## quartz (SiO₂) [P3₂21, trigonal], Oᵢ–Ge(Si) pair, charge +1, spin 1/2, about C1 symmetry, nucleus: O with 1 O at 1.31 Å and 1 Si at 1.76 Å, part of the defect, 1.31 Å from the atom with the most spin
DD-PBE0 on HSE06 geometries results
isotropic hyperfine parameter a for ¹⁷O: -61.2 MHz
b(¹⁷O) in A∥ = a + 2b: -83.6 MHz
oxygen-17 quadrupole coupling constant (QCC): -13.6 MHz
spin-up minus spin-down electron count in the atom's Voronoi cell: 0.450 electrons